DFT results

According to strained cells' stresses (r2SCAN+rVV10), BiInSe$_{3}$ (space group P2$_{1}$/m) has a P-wave modulus M as provided to AMSET of 64 GPa.
According to HSE06, cubic double perovskite strontium aluminum tantalate has a lattice contribution to the a-axis thermal conductivity at 300 K (HSE06 + BTE) of 8.66 W/(m·K), a lattice thermal conductivity κ$_{b}$ at 300 K from HSE06 BTE calculations of 8.66 W/(m·K), a HSE06 κ$_{ph}$(300 K) along the crystallographic c axis from the Peierls–Boltzmann equation of 8.66 W/(m·K), a phonon mean free path at which the normalized cumulative κ$_{L}$ reaches 0.5 (BTE with HSE06, T = 300 K) of 6.5 nm, an orientation-averaged phonon thermal conductivity at 300 K excluding phonon-isotope scattering (BTE with the HSE06 hybrid functional) of 8.68 W/(m·K) and a 4ph share of the total scattering rate of heat-carrying phonons at 300 K (HSE06 phonon BTE) of 17.0 %.
At the r2SCAN+rVV10 level, the (301) surface of tetragonal TlSe (space group I4/mcm) shows a surface energy σ of 0.40 J/m2.
At the HSE06 level, CdBe4Te5 (space group I-4m2) shows a cell volume per atom of 24.6 Å³/atom.
According to r2SCAN, Sn$_{8}$Te$_{7}$Se (space group R3m) has a magnetic moment per atom of 0.00 μB per atom.
At the r2SCAN+rVV10 level, K$_{2}$TeS$_{2}$ (space group Cmc2$_{1}$) shows a hydrostatic piezoelectric coefficient d$_{h}$ of 21.4 pC/N, a lowest principal piezoelectric d coefficient (E ∥ polar axis) of -1.5 pC/N, a max. piezoelectric shear coefficient d$_{shear}$ of 34.0 pC/N and a k²_max (thickness-shear mode) of 13.1 %.
At the r2SCAN level, KScGe$_{2}$O$_{6}$ (space group C2/c) shows a highest principal lattice thermal conductivity (LTC) at 300 K from an r2SCAN phonon BTE calculation of 6.16 W/(m·K).
At the HSE06 level, CuInTeS (space group Cc) shows a calculated band gap E$_{g}$ of 1.05 eV.